[hybrid DFT (HSE06)] potassium gold bromide K2AuBr5 (space group C2/m, no. 12) (remark: doubtful): reciprocal of the direction-averaged inverse hole effective mass = 0.453 m_0
[revTPSS] Hf2SiGeO8 (space group I-4m2, no. 119): reciprocal of the direction-averaged inverse hole effective mass = 2.680 m_0, mixing energy relative to HfSiO4 and HfGeO4 in the I41/amd structure = 6.837 meV atom⁻¹
[hybrid DFT (HSE06)] TaCu2LiSe2S2 (space group P2, no. 3) (remark: doubtful): reciprocal of the direction-averaged inverse hole effective mass = 0.823 m_0
[HISS+SOC] RuCs2O2Cl4 (space group I4/mmm, no. 139) (remark: doubtful): reciprocal of the direction-averaged inverse hole effective mass = 6.319 m_0
[TASK] calcium cadmium iodide Ca2CdI6 (space group P-31m, no. 162): reciprocal of the direction-averaged inverse hole effective mass = 1.071 m_0
[TM] potassium sodium yttrium chloride KNa2YCl6 (space group R-3, no. 148) (remark: doubtful): reciprocal of the direction-averaged inverse hole effective mass = 5.867 m_0
[DFT (LDA)] platinum tin molybdenum sulfide PtSnMoS6 (space group P312, no. 149) (remark: doubtful: the gap is so narrow that the bands may be inverted): reciprocal of the direction-averaged inverse hole effective mass = 0.724 m_0
[MS0] strontium calcium bismuth oxide Sr2Ca3Bi2O2 (space group P-4m2, no. 115): reciprocal of the direction-averaged inverse hole effective mass = 0.211 m_0, mixing energy relative to Sr5Bi2O2 and Ca5Bi2O2 in the P4/mmm structure = 9.850 meV atom⁻¹
[DFT (LDA)] gallium monochloride (space group C2/m, no. 12), 2D sheet, 1-layer-thick film: reciprocal of the direction-averaged inverse hole effective mass = 0.097 m_0
[rVV10] Pb3CdSSe3 (space group Imm2), sheet, 1 layer (remark: doubtful): reciprocal of the direction-averaged inverse hole effective mass = 0.329 m_0
[DFT-PBEsol] francium cesium copper bromide FrCs3CuBr3 (space group Amm2, no. 38): reciprocal of the direction-averaged inverse hole effective mass = 1.732 m_0, G_VRH = 5.06 GPa, modulus of elasticity (Hill average) = 13.11 GPa, largest normal-mode wavenumber at the simulation cell's Brillouin-zone center = 79.86 cm⁻¹, mixing energy relative to Fr4CuBr3 and Cs4CuBr3 in the Cmmm structure = -0.558 meV atom⁻¹, VRH Poisson's ratio = 0.297
[DFT (r2SCAN)] Zr3Hf5N8O4 (space group Imm2, no. 44) (remark: doubtful): reciprocal of the direction-averaged inverse hole effective mass = 0.577 m_0
[TASK] Ge5C3 (space group I-42m, no. 121): reciprocal of the direction-averaged inverse hole effective mass = 0.230 m_0
[rVV10] RhClI2 (space group C2/m): reciprocal of the direction-averaged inverse hole effective mass = 1.537 m_0, G_VRH = 9.55 GPa, modulus of elasticity (Hill average) = 25.12 GPa, VRH Poisson's ratio = 0.315
[DFT-PBEsol] Pd2K2RbCsTe4 (space group C2, no. 5): reciprocal of the direction-averaged inverse hole effective mass = 0.498 m_0
[hybrid DFT (HSE06)] GaAlLi2K4P4 (space group I222, no. 23) (remark: doubtful): reciprocal of the direction-averaged inverse hole effective mass = 1.579 m_0
[LMBJ] Li8Ca2As3P (space group Pm, no. 6): reciprocal of the direction-averaged inverse hole effective mass = 0.443 m_0
[DFT (r2SCAN)] Li2RaSiS4 (space group I-42m): reciprocal of the direction-averaged inverse hole effective mass = 1.111 m_0
[DFT-PBEsol] Cd5ZnS5Se (space group P2, no. 3): reciprocal of the direction-averaged inverse hole effective mass = 0.297 m_0, G_VRH = 19.06 GPa, modulus of elasticity (Hill average) = 51.87 GPa, largest normal-mode wavenumber at the simulation cell's Brillouin-zone center = 295.9 cm⁻¹, mixing energy relative to Zn6S5Se and Cd6S5Se in the C222 structure = 4.752 meV atom⁻¹, VRH Poisson's ratio = 0.361
[DFT (LDA)] ScSbSe2Te (space group Cm) (remark: doubtful: the gap is so narrow that the bands may be inverted): reciprocal of the direction-averaged inverse hole effective mass = 0.309 m_0
[rVV10] HfSSe (space group C2/m, no. 12), 2D sheet, 5 monolayers: reciprocal of the direction-averaged inverse hole effective mass = 0.199 m_0
[r²SCAN+rVV10] Tl2SeBr6 (space group I4/m, no. 87) (remark: doubtful): reciprocal of the direction-averaged inverse hole effective mass = 1.653 m_0
[MGGAC] MgCaP2Se6 (space group R3, no. 146), 2D sheet, 1-layer-thick film: reciprocal of the direction-averaged inverse hole effective mass = 0.992 m_0
[DFT (r2SCAN)] Sr8Te3SeH8 (space group C2/m, no. 12) (remark: doubtful): reciprocal of the direction-averaged inverse hole effective mass = 0.675 m_0
[DFT (LDA)] yttrium scandium indium nitride YScIn2N4 (space group P4mm, no. 99): reciprocal of the direction-averaged inverse hole effective mass = 0.719 m_0
[r²SCAN+D3(BJ)] ScOCl (space group Pmmn), sheet, 3 layers (remark: doubtful: two programs disagree under rVV10): reciprocal of the direction-averaged inverse hole effective mass = 0.782 m_0
[DFT (r2SCAN)] PdNiPt2Hf4Ge4 (space group Cm, no. 8): reciprocal of the direction-averaged inverse hole effective mass = 0.401 m_0, mixing energy relative to Hf2PtNiGe2 and Hf2PtPdGe2 in the R3m structure = 1.801 meV atom⁻¹
[PBEsol+D3] InAl3P2Sb2 (space group R3m): reciprocal of the direction-averaged inverse hole effective mass = 0.216 m_0
[revTPSS] CdK2SiTe4 (space group I-42m, no. 121) (remark: doubtful): reciprocal of the direction-averaged inverse hole effective mass = 0.704 m_0
[DFT (r2SCAN)] francium potassium chloride FrKCl2 (space group R-3m, no. 166) (remark: doubtful): reciprocal of the direction-averaged inverse hole effective mass = 1.637 m_0
[DFT (r2SCAN)] Sr2AlGeP (space group P21/m): reciprocal of the direction-averaged inverse hole effective mass = 0.225 m_0, G_VRH = 22.92 GPa, modulus of elasticity (Hill average) = 57.49 GPa, VRH Poisson's ratio = 0.254, longitudinal sound velocity vl (polycrystalline) = 4.439 km/s, polycrystalline shear wave velocity = 2.549 km/s
[DFT (LDA)] CaSrBa2Li4P4 (space group C2/m, no. 12): reciprocal of the direction-averaged inverse hole effective mass = 0.214 m_0